Calculated properties

Mo2TiSi3 (molybdenum titanium silicide) (space group Amm2), +0.75% uniaxial strain along [010] by DFT (PBEsol) (remark: without LO-TO splitting) => highest Γ-point phonon frequency 396 1/cm
Al7PSb6 (space group I-4m2) by SevenNet-0 (machine-learned potential) (remark: without LO-TO splitting) => highest Γ-point phonon frequency 341 1/cm